Task: estimate the GGA-PBEsol result for AlSnCo2Ir2Hf2 (space group P-4m2).
Answer: DOS within ~0.2 eV of E_F 0.440 states/eV per atom, spin polarization around the Fermi energy 20.30 %, largest local spin magnetic moment μ_spin 1.204 μB, MAE (positive for easy axis) 0.043 meV/atom, uniaxial magnetocrystalline anisotropy constant K_u (positive for easy axis) 0.446 MJ/m³ and local orbital moment on the most magnetic species 0.038 μB

Task: estimate the r²SCAN result for W8Nb (space group I4/mmm).
Answer: ρ_calc 17.85 g/cm³, average distance from each atom to its closest neighbor 2.739 Å, lattice parameter a 9.557 Å, unit-cell edge length c 3.186 Å and mean bond length between the Nb site and its 8 nearest neighbours 2.779 Å

Q: What does HSE03 give for NbSr2N3 (space group C2/c)?
A: The calculated VBM–CBM gap is 3.2 eV.

Task: estimate the MACE-MPA-0 (machine-learned potential) result for Cd2PbRb2Se4 (space group C2/m).
Answer: volume 33 Å3/atom

Task: estimate the r2SCAN+SOC result for Al2V (space group I4/mmm) (remark: not the ground state).
Answer: DOS within ~0.2 eV of E_F 0.699 states/eV per atom, largest local spin magnetic moment μ_spin 0.821 μB and maximum absolute site-resolved orbital moment m_orb 0.006 μB

Task: estimate the SevenNet-0 (machine-learned potential) result for SrSbVO5 (space group P-1) (-2% isotropic strain within the (100) plane).
Answer: volume 16 Å3/atom

Q: What does HLE17 give for AgCl (space group R3m)?
A: The effective mass of electrons is 0.43 mₑ.
Experimentally, AgCl (Fm-3m) has an electron mass of 0.43 m_e (polaron mass, cyclotron resonance).

Task: estimate the DD-r2SCANH result for C28H20N2O4 (space group C2/c).
Answer: calculated minimum vertical band gap 2.762 eV